Compound; Space group; Method; c44 [GPa]; VRH Poisson's ratio; Vickers hardness predicted by an empirical model [GPa]; Speed of sound (longitudinal, polycrystalline) [km/s]; S-wave velocity of the polycrystalline material [km/s]; Debye temperature from elastic wave velocities [K]
Al5N2P3; R3m; PET-MAD-S 1.6 (machine-learned potential); 55.59; 0.262; 8.970; 8.349; 4.740; 621.8